Q: What does DFT-PBEsol give for Cs2RbTaS2Se2 (space group Ccc2)?
A: The formation energy is -1.19 eV per atom.

Task: estimate the DFT (LDA) result for V2Te9 (vanadium telluride) (space group C2/c) (remark: doubtful: it includes the strain energy of another functional's geometry).
Answer: formation energy -0.08 eV per atom

Q: What does vdW-DF2 give for H5AsCl2 (space group Imm2)?
A: The formation energy is -0.16 eV per atom.

Q: What does DFT-r2SCAN give for Hf2NbIn (space group Cmcm)?
A: The formation energy is -0.16 eV per atom.